{"compound": "cesium silver cobalt chloride (Cs2AgCoCl6)", "space_group": "P-3m1, trigonal", "method": "PBEsol", "volume [Å³/atom]": 28}